Computed values

- TaS2, two-dimensional crystal, double layer, interlayer rotation 180°, S at the Ta top site: LDA (VWN) density of states within about 0.2 eV of the Fermi level 0.755 states/eV per atom
- VS2, two-dimensional crystal, bilayer, 0° twist, S atop V: LDA density of states within about 0.2 eV of the Fermi level 0.948 states/eV per atom, largest spin moment on one atom 0.002 μB
- TaSTe, two-dimensional crystal, bilayer, 0° twist, S atop Ta: r2SCAN density of states within about 0.2 eV of the Fermi level 0.702 states/eV per atom
- ZrTe2, two-dimensional crystal: PBE density of states within about 0.2 eV of the Fermi level 0.333 states/eV per atom
- TiSe2, two-dimensional crystal, bilayer, 180° twist, Se on top of Se: SCAN density of states within about 0.2 eV of the Fermi level 0.224 states/eV per atom
- NbSSe, sheet, two layers, parallel, Se over Nb: rSCAN density of states within about 0.2 eV of the Fermi level 0.860 states/eV per atom
- B2S2Te, sheet: revPBE+D3(BJ) density of states within about 0.2 eV of the Fermi level 0.325 states/eV per atom
- NbS2, two-dimensional crystal, double layer, interlayer rotation 180°, S at the Nb top site: SCAN density of states within about 0.2 eV of the Fermi level 0.554 states/eV per atom
- B2CTe, sheet, two layers, turned 180°, B over B: LDA density of states within about 0.2 eV of the Fermi level 0.215 states/eV per atom, binding energy of the two layers 0.418 J/m²
- NbSe2, sheet, two layers, parallel, Se over Se: LDA density of states within about 0.2 eV of the Fermi level 0.876 states/eV per atom, binding energy of the two layers 0.158 J/m²
- In2GaSe4, sheet: PBE+D3(BJ) density of states within about 0.2 eV of the Fermi level 0.439 states/eV per atom
- HfSTe, two-dimensional crystal, double layer, interlayer rotation 180°, S at the Hf top site: PBE+D3(BJ) density of states within about 0.2 eV of the Fermi level 0.225 states/eV per atom, binding energy of the two layers 0.397 J/m²
- TiSSe, two-dimensional crystal: LDA density of states within about 0.2 eV of the Fermi level 0.281 states/eV per atom
- PtClBr, two-dimensional crystal, bilayer, 0° twist, Br atop Br: PBE+D3(BJ) density of states within about 0.2 eV of the Fermi level 1.872 states/eV per atom, binding energy of the two layers 0.387 J/m²
- HgGeSe2, two-dimensional crystal, two monolayers stacked with a 180° twist, selenium over hollow sites: LDA density of states within about 0.2 eV of the Fermi level 0.193 states/eV per atom